## anatase TiO₂, F at an interstitial site, at the lowest point of the migration energy curve
GGA-PBEsol results
remark: a rival form or path lies close; not checked against measurements
relaxation volume ΔV_rel of the +1 charge state, Fermi energy at the valence band edge: 5.3 Å^3
relaxation volume for q = +1, E_F at the CBM: 4.1 Å^3

## pristine ruthenium (0001) substrate, Cl atom (bonded to Si) of intact adsorbed SiCl4, θ = 0.99 nm⁻²
r²SCAN ΔSCF on r²SCAN+rVV10 geometries results
remark: not checked against measurements; at best metastable, as a reacted form is lower
initial-state term of ΔE_B(Cl 2p3/2) relative to Cl attached to Si in SiCl₄ gas, after adding the work function Φ of the adsorbate-free surface: 1.41 eV

## Σ11 (7 7 10)/(1 1 14)[1-10] asymmetric tilt grain boundary in bcc W
r²SCAN results
nearest-neighbor W-W distance: 2.49 Å

## ferroelectric LiTaO₃, substitutional B on the O site
r²SCAN with HSE06 band edges results
remark: an unsure finite-size correction; the host's gap is unsure
E(+5/+3) - E_VBM: 3.70 eV
E_CBM - E(+5/+3): 1.74 eV